Simulation summary

Al2NiAg3 in C2/m, No. 12 | DFT (r2SCAN) | density of states within about 0.2 eV of the Fermi level: 0.327 states/eV per atom
Cr3Ir in Immm | DFT (PBEsol) | density of states within about 0.2 eV of the Fermi level: 1.112 states/eV per atom | mean Fermi velocity: 2.861 10⁵ m/s
ScPtCuGa in F-43m, No. 216 | DFT (PBEsol) | density of states within about 0.2 eV of the Fermi level: 0.468 states/eV per atom | mean Fermi velocity: 5.631 10⁵ m/s
Zr2WGe2 in P4/mbm, No. 127 | HSE12s | density of states within about 0.2 eV of the Fermi level: 0.228 states/eV per atom
L12 TiIr3 in Pm-3m, at 4 GPa | DFT (r2SCAN) | density of states within about 0.2 eV of the Fermi level: 0.644 states/eV per atom | mean Fermi velocity: 4.967 10⁵ m/s
Al in Im-3m, at 2.5 GPa | AM05 | density of states within about 0.2 eV of the Fermi level: 0.404 states/eV per atom | mean Fermi velocity: 15.96 10⁵ m/s
W2Mo3Ni in Pmmm | WC | density of states within about 0.2 eV of the Fermi level: 1.052 states/eV per atom
NbW2AgAl5 in C2, No. 5, (100)-plane biaxial strain: -1% | WC | density of states within about 0.2 eV of the Fermi level: 0.557 states/eV per atom
Hf2InN in P6_3/mmc, No. 194 | DFT (PBEsol) | density of states within about 0.2 eV of the Fermi level: 0.355 states/eV per atom
Ca2MgPt4Ge3 in P-4m2, No. 115, (110)-plane biaxial strain: -3% | HISS | density of states within about 0.2 eV of the Fermi level: 0.326 states/eV per atom
YPb3 in Pm-3m | DFT (LDA) (remark: doubtful) | density of states within about 0.2 eV of the Fermi level: 0.523 states/eV per atom | mean Fermi velocity: 6.102 10⁵ m/s
Ag2PdAl3 in P3m1, No. 156 | DFT (LDA) (remark: doubtful) | density of states within about 0.2 eV of the Fermi level: 0.292 states/eV per atom
LuNiGa2 in Cmcm, No. 63 | DFT (r2SCAN) (remark: doubtful: the average over energy may be far from the value at the Fermi level itself, and can even change the other way) | density of states within about 0.2 eV of the Fermi level: 0.349 states/eV per atom
Pd2FeCo in Imm2, on the lattice of Mn2FeCo | DFT (PBEsol) | density of states within about 0.2 eV of the Fermi level: 1.064 states/eV per atom | mean Fermi velocity: 2.317 10⁵ m/s | spin polarisation near the Fermi level: -36.53 % | largest spin moment on one atom: 2.621 μB | magnetocrystalline anisotropy (positive for an easy axis): -0.079 meV/atom | magnetocrystalline anisotropy per volume (positive for an easy axis): -1.177 MJ/m³
CoNi2 in C2/m, No. 12, -3% [010] uniaxial strain | DFT (r2SCAN) | density of states within about 0.2 eV of the Fermi level: 0.846 states/eV per atom | spin polarisation near the Fermi level: -68.75 % | largest spin moment on one atom: 1.897 μB
PtFe5 in C2/m, No. 12, non-spin-polarized | DFT (r2SCAN) | density of states within about 0.2 eV of the Fermi level: 1.482 states/eV per atom | energy relative to the ferromagnetic start: 964.1 meV per Fe atom